{"compound": "BrCaHO", "space_group": "P6₃mc", "system": "lattice parameters set to SrHOBr values", "method": "HSE06", "remark": "without LO-TO splitting", "maximum zone-center phonon frequency (no LO-TO splitting) [cm^-1]": 3785}
{"compound": "ordered Al₀.₂₅In₀.₇₅N", "space_group": "P-43m", "system": "lattice parameters set to ScIn₃N₄ values", "method": "r2SCAN", "remark": "without LO-TO splitting", "maximum zone-center phonon frequency (no LO-TO splitting) [cm^-1]": 578}
{"compound": "N₂OTaY", "space_group": "Ima2", "method": "MACE-MPA-0 (machine-learned potential)", "remark": "without LO-TO splitting", "maximum zone-center phonon frequency (no LO-TO splitting) [cm^-1]": 898}
{"compound": "BaCuScTe₃", "space_group": "Cmcm", "method": "PBEsol", "remark": "without LO-TO splitting", "maximum zone-center phonon frequency (no LO-TO splitting) [cm^-1]": 215}
{"compound": "GaGeO3", "space_group": "P-31m", "method": "r2SCAN", "remark": "without LO-TO splitting", "maximum zone-center phonon frequency (no LO-TO splitting) [cm^-1]": 797}
{"compound": "GaInK₂O₄", "space_group": "P2/m", "method": "vdW-DF3-opt2", "remark": "without LO-TO splitting", "maximum zone-center phonon frequency (no LO-TO splitting) [cm^-1]": 517}
{"compound": "oxygen difluoride (OF₂)", "space_group": "I4₁/amd", "system": "at a pressure of 1 GPa", "method": "PBEsol+D3", "remark": "without LO-TO splitting", "maximum zone-center phonon frequency (no LO-TO splitting) [cm^-1]": 941}
{"compound": "Bi₂GeSnTe₅", "space_group": "R3m", "method": "r²SCAN+rVV10", "remark": "without LO-TO splitting", "maximum zone-center phonon frequency (no LO-TO splitting) [cm^-1]": 175}
{"compound": "La2SrIn", "space_group": "P4/mmm", "method": "HSE06", "remark": "without LO-TO splitting", "maximum zone-center phonon frequency (no LO-TO splitting) [cm^-1]": 110}
{"compound": "MgP₂Zn₂", "space_group": "P-3m1", "method": "r2SCAN", "remark": "without LO-TO splitting", "maximum zone-center phonon frequency (no LO-TO splitting) [cm^-1]": 302}
{"compound": "MgLa3Y2", "space_group": "P4/mmm", "system": "-1.5% uniaxial strain along [110]", "method": "r2SCAN", "remark": "doubtful: it relaxed to a cell whose proportions differ from the given one's by over 8%; without LO-TO splitting", "maximum zone-center phonon frequency (no LO-TO splitting) [cm^-1]": 201}
{"compound": "SiGe3", "space_group": "R-3m", "method": "MACE-MPA-0 (machine-learned potential)", "remark": "without LO-TO splitting", "maximum zone-center phonon frequency (no LO-TO splitting) [cm^-1]": 399}